First-principles data

Mg4HfSiO8 (space group F-43m) | PBEsol | me*: 0.38 m₀
YCuSe2 (space group C2/m) | PBEsol | me*: 0.69 m₀
Ta2W2O11 (space group R-3m) | PBEsol | me*: 0.66 m₀
B3NP2 (space group Imm2) | GLLB-SC | me*: 0.36 m₀
HfTi2FeOs2Al6 (space group Imm2) | r2SCAN (remark: doubtful) | me*: 0.38 m₀
Ag2AlGaS3Te (space group P1) | r²SCAN+D4 | me*: 0.19 m₀
Ra2ZnTeO6 (space group Fm-3m) | PBEsol | me*: 0.14 m₀
RuSn4P4 (space group P1) | r2SCAN | me*: 0.25 m₀
MgCd2F6 (space group P-31m) | r²SCAN+rVV10 | me*: 0.49 m₀
HfAuIn (space group F-43m) | PBEsol | me*: 0.30 m₀
ReSSe (space group F-43m) | rev-vdW-DF2 | me*: 0.42 m₀
Ga2AlTe3 (space group C2/m) | rVV10 | me*: 0.21 m₀
Sr2PbO4 (space group P21/m) | r²SCAN+rVV10 | me*: 0.51 m₀
Cs4K3RbTe4 (space group P-43m) | PBEsol | me*: 0.31 m₀
MgCdO2 (space group R3m) | r2SCAN | me*: 0.24 m₀
K3SeO4H (space group P-43m) | PBEsol (remark: doubtful: two programs disagree under PBEsol) | me*: 2.64 m₀
CsCdClBr2 (space group P21/m) | WC | me*: 0.38 m₀
In3AlSbAs3 (space group Cm) | r2SCAN (remark: doubtful: the gap is so narrow that the bands may be inverted) | me*: 0.03 m₀
HgBe3S2Se2 (space group Cmm2) | PBEsol | me*: 0.18 m₀
RbVI3 (space group P63/mmc) | LDA+U (remark: not the ground state; doubtful) | me*: 0.63 m₀
CsRbMg2Bi2 (space group P4mm) | r2SCAN | me*: 0.10 m₀
In2C3N6 (space group R32) | SCAN+rVV10 | me*: 1.20 m₀
KSbF6 (space group R-3) | MS-B86bl | me*: 1.04 m₀
Zn6SSeTe4 (space group P3m1) | PBEsol | me*: 0.11 m₀
Li2MgThTe4 (space group P2/m) | PBEsol | me*: 0.49 m₀
Sn4S3O3 (space group Cm) | rVV10 | me*: 0.85 m₀
Cd3In2GaP3Se3 (space group Cm) | r2SCAN | me*: 0.08 m₀
Cd2Pb2S3Te (space group R3m) | PBEsol (remark: doubtful) | me*: 0.27 m₀
Cs2SnCl4Br2 (space group C2/m) | r2SCAN | me*: 0.70 m₀
CdMg3O4 (space group R3m) | PBEsol | me*: 0.31 m₀
BeAg2I4 (space group I-42m) | r2SCAN | me*: 0.26 m₀
Cs5AuO2Te (space group P4/mmm) | r2SCAN (remark: doubtful) | me*: 1.04 m₀